Simulation summary

formula, symmetry, theory, result
tetragonal HfNi2P2, I4/mmm, MACE-MPA-0 (machine-learned potential), elastic modulus C44 57.44 GPa; Voigt-Reuss-Hill Poisson ratio ν_VRH 0.359; vL (polycrystal) 5.378 km s⁻¹; isotropic aggregate VS 2.523 km s⁻¹; Debye temperature ΘD from the average sound velocity 360.1 K
rhombohedral Ta2InC, R3m, PET-OMAD-S (machine-learned potential), elastic modulus C44 95.19 GPa; Voigt-Reuss-Hill Poisson ratio ν_VRH 0.277; vL (polycrystal) 4.701 km s⁻¹; isotropic aggregate VS 2.611 km s⁻¹; Debye temperature ΘD from the average sound velocity 349.2 K
rhombohedral CdHg2Zn2Te5, R3m, PBEsol, elastic modulus C44 14.30 GPa; Voigt-Reuss-Hill Poisson ratio ν_VRH 0.333; vL (polycrystal) 3.135 km s⁻¹; isotropic aggregate VS 1.567 km s⁻¹; Debye temperature ΘD from the average sound velocity 165.3 K
rhombohedral CaGa2As2, R-3m, PET-OMAD-S (machine-learned potential), elastic modulus C44 36.20 GPa; Voigt-Reuss-Hill Poisson ratio ν_VRH 0.232; vL (polycrystal) 4.720 km s⁻¹; isotropic aggregate VS 2.787 km s⁻¹; Debye temperature ΘD from the average sound velocity 325.2 K
hexagonal K4Na2PAs, P-6m2, PET-OMat-S (machine-learned potential), elastic modulus C44 9.39 GPa; Voigt-Reuss-Hill Poisson ratio ν_VRH 0.235; vL (polycrystal) 3.806 km s⁻¹; isotropic aggregate VS 2.240 km s⁻¹; Debye temperature ΘD from the average sound velocity 231.8 K
tetragonal PdFe8, I4/mmm, PET-OMat-S (machine-learned potential), elastic modulus C44 95.91 GPa; Voigt-Reuss-Hill Poisson ratio ν_VRH 0.307; vL (polycrystal) 5.381 km s⁻¹; isotropic aggregate VS 2.841 km s⁻¹; Debye temperature ΘD from the average sound velocity 411.2 K
hexagonal Ta4Mo3, P6/mmm, SevenNet-l3i5 (machine-learned potential), elastic modulus C44 36.87 GPa; Voigt-Reuss-Hill Poisson ratio ν_VRH 0.411; vL (polycrystal) 4.602 km s⁻¹; isotropic aggregate VS 1.787 km s⁻¹; Debye temperature ΘD from the average sound velocity 231.6 K
Ba2SrBi2, P-3m1, PBEsol, elastic modulus C44 13.68 GPa; Voigt-Reuss-Hill Poisson ratio ν_VRH 0.315; vL (polycrystal) 2.633 km s⁻¹; isotropic aggregate VS 1.368 km s⁻¹; Debye temperature ΘD from the average sound velocity 130.0 K
SnSi7, R3, r2SCAN, elastic modulus C44 67.99 GPa; Voigt-Reuss-Hill Poisson ratio ν_VRH 0.191; empirically predicted hardness HV 9.537 GPa; vL (polycrystal) 7.056 km s⁻¹; isotropic aggregate VS 4.362 km s⁻¹; Debye temperature ΘD from the average sound velocity 530.2 K
cubic Zn6ZrO8, Fm-3m, PBEsol, elastic modulus C44 70.07 GPa; Voigt-Reuss-Hill Poisson ratio ν_VRH 0.336; vL (polycrystal) 5.922 km s⁻¹; isotropic aggregate VS 2.942 km s⁻¹; Debye temperature ΘD from the average sound velocity 445.9 K
rhombohedral Cd2Mg3S2Te3, R3m, PET-OMAD-S+D3(BJ) (machine-learned potential), elastic modulus C44 9.17 GPa; Voigt-Reuss-Hill Poisson ratio ν_VRH 0.381; vL (polycrystal) 3.799 km s⁻¹; isotropic aggregate VS 1.665 km s⁻¹; Debye temperature ΘD from the average sound velocity 183.5 K
tetragonal Hg4SSe2Te, I-42m, PBEsol, elastic modulus C44 22.28 GPa; max. Γ phonon freq. (computed cell) 241.0 1/cm; Voigt-Reuss-Hill Poisson ratio ν_VRH 0.370; vL (polycrystal) 2.966 km s⁻¹; isotropic aggregate VS 1.347 km s⁻¹; Debye temperature ΘD from the average sound velocity 146.8 K